With PBE0-D3(BJ)/SMD//B3LYP-D4 with no outer waters, we obtain for the aqueous conversion of [Ce(CHO2)(H2O)7]²⁺ (dodecahedral, doublet, ligand bound by 1 carboxyl O) to [Ce(CHO2)(H2O)8]²⁺ (tricapped trigonal prismatic, doublet, ligand bound by 1 carboxyl O) (balanced by liquid water; ligand, in any protonation state: formate) (remark: not checked against measurements) a standard Gibbs free energy change at 25 °C of 7.2 kJ mol⁻¹. Calculations on Ga diffusion in bulk hcp Ru with RPBE (remark: the same calculation in r2SCAN missed its lab check) yield an activation energy for migration of the Ga–vacancy pair on Ru sites of 2.02 eV. With PBE0-D3(BJ)//ωB97X-D3(BJ), we obtain for the gas-phase dissociative ionization e⁻ + Hf(vinyl)(NMe2)3 → Hf(NMe2)3⁺ + C2H3 + 2 e⁻ (remark: not checked against measurements) a thermochemical reaction threshold ΔE(0 K) of 9.00 eV. Calculations on the reaction SiH2CH3* + H* → SiH2* + CH4(g) (elimination from an adsorbed fragment; the group's CH3 leaves with the other site's H) at neighbouring atoms of two dimers in one row (Ge-SiH2CH3 and Ge-H) on otherwise H-passivated Ge(001)-2×1 surface (surface supercell of 2.56 nm²) with rev-vdW-DF2//r²SCAN+rVV10 (remark: not checked against measurements; a state with two lone dangling bonds may have a lower, spin-polarized form; other bonds change too; the path's product lies well above the lowest) yield a ΔEr to the adsorbed product state, prior to desorption of 0.92 eV. Calculations on an O atom (bonded to 1 In and 2 Zn; 3.95 Å from the defect) at two interstitial H from a split H2 (charge 0; as one H on metal and a hydroxyl; the metals nearest to either H are Zn at 1.7 Å, Zn at 1.8 Å, Ga at 2.3 Å, Zn at 2.5 Å and In at 2.7 Å) in non-crystalline In–Ga–Zn oxide with [In]:[Ga]:[Zn] = 1:3:6 with HSE06 on r²SCAN geometries (remark: such values missed their lab check; a learned potential made the glass) yield a ¹⁷O NMR quadrupolar coupling parameter C_Q of 2.01 MHz. With LAK on r²SCAN geometries, we obtain for an O atom (bonded to 2 In and 1 Ga; 3.19 Å from the defect) at an O vacancy holding one H (charge +1; as H on metal; the missing O was bonded to 3 In and 1 Zn; nearest metals In at 2.1 Å, In at 2.2 Å, Zn at 2.6 Å, In at 2.7 Å and Zn at 2.9 Å) in amorphous In-Ga-Zn oxide (In:Ga:Zn = 3:1:1) (remark: such values missed their lab check; a learned potential made the glass) a ¹⁷O NMR quadrupolar coupling parameter C_Q of 5.07 MHz. With DD-PBE0 on HSE06 geometries, we obtain for the S_O–Zr_Si center in alpha-quartz SiO₂ (#154) (charge -1, spin 1/2, about C1 symmetry, nucleus: Si with 3 O at 1.63 Å and 1 S at 2.02 Å, 3.37 Å from the atom with the most spin) a Voronoi atomic spin population ρ of 0.047 electrons. Calculations on the first transition state in the aqueous cleavage of the Si-N bond of Si(NHSiH3)(OH)2-NHSiH3 (a cluster model of silicon nitride) by HF with HCl (3 further explicit waters, etchant at 1 mol/L, its parts already together, associative path; at this point: Si-F forms and 3 H transfers) with ωB97M-V/SMD//B3LYP-D4 yield a Si-N WBO (bond to leaving group) of 0.55, an IAO charge on the central Si atom of 1.85 e, a net atomic charge of the leaving N from IAO population analysis of -0.95 e and a Wiberg bond index (WBI) for the incipient Si–F bond of 0.13.